DFT results

With DFT (PBE), we obtain for a neutral N vacancy (site 2 of 2) in orthorhombic MgSiN2 (Pna21) (32-atom cell) a net spin moment of the cell of 1 μB and a largest spin moment on one atom of 0.281 μB.

With DFT (PBE), we obtain for the neutral Sn vacancy (VSn) in fluorite-type Sn$_2$Pt (Fm$\bar{3}$m) (24-atom simulation cell) (remark: doubtful) a density of states within about 0.4 eV of the Fermi level of 0.386 states/eV per atom.

With DFT (PBE), we obtain for NiCo$_2$Si$_6$ (Immm) a volume of 12.9 Å³/atom.

With PW91, we obtain for Ga$_3$As$_2$Sb(010) surface (Imm2) (t$_{film}$ = 12.3 Å) an ionization energy of 4.59 eV.

Calculations on a substitutional Cd impurity at the Zn site (CdZn) (site 6 of 6) in Zn$_6$STe$_5$ (Cm) (sublattice concentration 1/18) with PBEsol+D3(BJ) yield a calculated widest gap near the Fermi level of 0.919 eV and a calculated gap between filled and empty levels of 0.919 eV.

Calculations on ZrRu2 (P63/mmc) with DFT (PBEsol) yield a calculated band gap of 0.00 eV. Experiment gives ZrRu2 (P63/mmc) a band gap of 0 eV (C14, a metal, no gap).

With DFT (PBE), we obtain for TiCuAl4 (Amm2) a calculated band gap of 0.00 eV.

With DFT (PBE), we obtain for LaTeO (Cmce) a volume of 23.9 Å³/atom.

Calculations on a two-dimensional crystal of MoOS (P4/nmm) (1L nanosheet) with PBE+D3(BJ) yield a density of states within about 0.2 eV of the Fermi level of 0.514 states/eV per atom.

With HSE06@PBE, we obtain for MgTaNbO6 (P42nm) a calculated widest gap near the Fermi level of 4.304 eV and a calculated gap between filled and empty levels of 4.304 eV.

With optB88-vdW, we obtain for NbRu2Al (Fm-3m) a density of states within about 0.4 eV of the Fermi level of 0.120 states/eV per atom.

With PET-OMAD-S (machine-learned potential), we obtain for AlGa$_2$In$_2$As$_5$ (R3m) a lowest optical phonon at the zone centre (negative if imaginary) of 33.39 cm⁻¹.

Calculations on AlIn$_2$As$_3$(11$\bar{2}$0) surface (P3m1) (t$_{film}$ = 6.4 Å) with DFT (LDA) (remark: doubtful: it includes the strain energy of another functional's geometry) yield a surface energy of 0.72 J/m2.

With MACE-MPA-0 (machine-learned potential), we obtain for a (110) slab of NaS$_2$ (sodium tetrasulfide) (I$\bar{4}$2d) (t$_{film}$ = 3.4 Å) a surface energy of 0.23 J/m2.

With DFT (PBEsol), we obtain for neutral W on the Mo site (WMo) in MoWSi$_4$ (C2/m) (36-atom supercell, elemental reference states) a defect formation energy of 0.46 eV.

With DFT (r2SCAN), we obtain for wurtzite indium nitride(10$\bar{1}$0) surface (t$_{film}$ = 12.3 Å) (remark: doubtful: it includes the strain energy of another functional's geometry) a surface energy of 1.45 J/m2.

Calculations on a two-dimensional crystal of Ta$_2$Se$_5$ (Pmmn) (thickness of 2 layers) with DFT (PBE) yield an electron affinity of 5.44 eV.

With optB88-vdW, we obtain for a substitutional Au impurity at the Pd site (AuPd) in cubic palladium diselenide (sublattice concentration 1/8) (remark: doubtful: it includes the strain energy of another functional's geometry) a substitution energy of 1.06 eV.

With HSE06@PBE, we obtain for a (001) slab of NaSbO$_2$ (sodium antimonite) (C2/c) (t$_{film}$ = 8.7 Å) a calculated smallest direct gap of 3.045 eV.

With AM05, we obtain for LaRu2P2 (I4/mmm) a density of states within about 0.4 eV of the Fermi level of 0.507 states/eV per atom.

Calculations on GaInAg$_6$ (P4/mmm) with DFT (PBEsol) yield a density of states within about 0.4 eV of the Fermi level of 0.300 states/eV per atom.

With LAK, we obtain for HfTaTiRuO8 (P-1) (remark: doubtful: it includes the strain energy of another functional's geometry) an energy of formation of -2.99 eV/atom.

Calculations on Sn$_3$CSi$_8$ (C222) with DFT (PBEsol) yield a density of 3.946 g/cm³, a mean distance to the nearest neighbour of 2.247 Å, a lattice constant a of 5.513 Å, a lattice constant b of 16.32 Å, a lattice constant c of 5.545 Å and a mean distance from Sn to its 4 nearest neighbours of 2.571 Å.

Calculations on TiPtPd2Si4 (Pm) with DFT (LDA) yield a density of states within about 0.4 eV of the Fermi level of 0.362 states/eV per atom.

Calculations on the neutral Te vacancy (VTe) (next to 3 Mo) in TaMoTe$_4$ (P$\bar{6}$m2) (24-atom supercell, elemental reference states) with DFT (PBEsol) (remark: doubtful: it includes the strain energy of another functional's geometry) yield a defect formation energy of 3.15 eV.

Calculations on Zn substituting for Sc in ScInAl2O6 (R3) (1 in 4) with DFT (PBE) yield a lattice constant a of 5.144 Å, a lattice constant c of 13.44 Å, a mean distance from the doped site to its 6 nearest neighbours of 2.149 Å and a change in volume per atom of -0.362 %.

Calculations on In$_2$PBr(100) surface (Pmn2$_1$) (t$_{film}$ = 4.1 Å) with PBEsol+D3(BJ) yield an electron affinity of 3.96 eV.

With HSE06@PBE, we obtain for AuHO$_2$ (Pmn2$_1$) a calculated smallest direct gap of 3.208 eV.

Calculations on a (001) slab of YNbO$_4$ (yttrium niobate) (P2/c) (t$_{film}$ = 13.1 Å) with DFT (PBEsol) yield an ionization energy of 7.24 eV.

Calculations on Ta$_3$C$_2$Si (P6$_3$/mmc) with DFT (PBE) yield a density of states within about 0.4 eV of the Fermi level of 0.449 states/eV per atom.

Calculations on Ga$_2$In$_3$AlP$_2$Sb$_4$ (C2) with PET-MAD-S 1.6 (machine-learned potential) yield a bulk modulus of 52 GPa.

Calculations on CrMo$_3$N$_4$(10$\bar{1}$0) surface (P$\bar{3}$m1) (t$_{film}$ = 4.9 Å) with DFT (LDA) (remark: doubtful) yield a work function of 5.40 eV.